Task: estimate the r2SCAN+U result for Na₃Li₂Cu₃Ti₄O₁₂ [#189].
Answer: total (electronic + ionic) dielectric constant 20

Q: What does HSEsol give for Lu2MgAu2Se5 [P3m1]?
A: The E_f is -1.3 eV/atom.

Q: What does r²SCAN give for the (110) chalcopyrite copper aluminum sulfide surface?
A: The ionization energy is 5.7 eV.

Q: What does r2SCAN+U give for VO₂F (vanadium dioxide fluoride) [#9]?
A: The calculated bandgap energy is 1.9 eV.

Task: estimate the r²SCAN result for the (11-20) Cs₃WMoN₅ surface [#161].
Answer: surface formation energy 0.8 J m-2

Task: estimate the HSE result for 15R-zinc(II) sulfide.
Answer: calculated bandgap energy 3.5 eV
In the lab, ZnS (zinc-blende, F-43m) shows a band gap of 3.67 eV (298 K, direct, optical absorption).

Q: What does r²SCAN give for the (10-10) Pd₂In₂Ga surface [#164]?
A: The surface formation energy is 1.1 J m-2.

Q: What does r2SCANh give for α-bismuth orthotantalate?
A: The total (electronic + ionic) dielectric constant is 54.
In experiments on BiTaO4 (phase not stated), the static permittivity is 43.5 (ceramic, microwave frequency).

Q: What does r²SCAN give for MoON [Pmmn]?
A: The V/N is 12 Å^3/atom.

Q: What does phonons alone in PBEsol, with the spins held in order, at 300 K give for Ni₆Zn [#148]?
A: The phonon-limited electrical resistivity at 300 K is 3.89 μΩ·cm and the phonon-limited electron MFP at 300 K is 43.6 nm.

Task: estimate the r²SCAN result for Fe₆GeTe₆S₂ [#21].
Answer: largest local moment 3.06 μB, Js 0.00 T, absolute value of the spin polarization at EF 0.00 % and ferromagnetic stabilization energy relative to the lowest competing magnetic order -263.4 meV per magnetic atom

Q: What does r2SCAN+rVV10 give for RbBa₂AlTe₄ [#62]?
A: The mass density is 4.90 g/cm3, the formation energy ΔEcp relative to the most competing phases is 51 meV atom⁻¹ and the E_coh per atom is 3.87 eV/atom.

Task: estimate the r2SCAN+rVV10 result for the (150) surface of ThTe2S [Cmcm] (remark: perhaps lowered by a distortion).
Answer: surface formation energy 0.2 J m-2

Q: What does r²SCAN give for the (11-20) surface of Sr4IrO6 [R-3c]?
A: The ionization energy is 2.4 eV.

Task: estimate the Boltzmann equation in r2SCAN+rVV10 result for AgHg₂AlTe₄ [#121] (temperature: 300).
Answer: mean κ_lat at T = 300 K obtained by solving the phonon Boltzmann equation with r2SCAN force constants 0.56 W m-1 K-1, minimum over directions of the lattice thermal conductivity κl at 300 K from r2SCAN Boltzmann transport 0.43 W m-1 K-1, κL anisotropy (max/min) at 300 K from the r²SCAN phonon BTE 1.46, r2SCAN Boltzmann-equation mean phonon linewidth relative to frequency at 300 K 7.41 % and off-diagonal fraction κOD/κL at 300 K (BTE, r2SCAN) 17.14 %

Q: What does r2SCAN+rVV10, from the Fermi surface give for PbSiAsO₆ [#149]?
A: The average Drude plasma frequency is 3.00 eV.